DFT results

Mo(CH3C(CH2)(CH3)N)((CH3)3CN) adsorbed on Mo(111); rev-vdW-DF2; shortest bond between an Mo atom of the adsorbate and an Mo atom of the surface: 2.50 Å; closest C(ads)–Mo(surf) contact: 2.17 Å; closest N(ads)–Mo(surf) contact: 2.09 Å; longest C–C bond in the adsorbed species: 1.54 Å; d$_{max}$(Mo-N) within the adsorbate: 2.04 Å; d$_{max}$(C-N) within the adsorbate: 1.50 Å